Calculated properties

Ni₈Cu (space group I4/mmm) / r2SCAN / V/N: 10.6 Å3/atom
In₄AlP₃As₂ (space group Cm), Se_As, substituted fraction x = 1/6 / rVV10 (remark: doubtful: it includes the strain energy of another functional's geometry) / substitution energy: 0.01 eV
Sc3GaCN (space group P-3m1), Cd substituting for Ga, 1 in 6 / HSE06 / substitution energy: 0.51 eV
(001) Nb₆Mo₅Ru surface (space group Immm), film thickness 20.3 Å / WC / average DOS within approximately ±0.2 eV of the Fermi level: 0.721 states/eV per atom